{"formula": "LiFeF4", "sg": "C2", "xc": "r2SCAN+U", "highest magnetic moment on any atom [μB]": 4.02, "magnetisation μ0M [T]": 0.00, "ferromagnetic stabilization energy relative to the lowest competing magnetic order [meV per magnetic atom]": -50}
{"formula": "monoclinic FeAl3O6", "sg": "Pc", "xc": "r²SCAN", "highest magnetic moment on any atom [μB]": 3.77, "magnetisation μ0M [T]": 0.00, "ferromagnetic stabilization energy relative to the lowest competing magnetic order [meV per magnetic atom]": -169}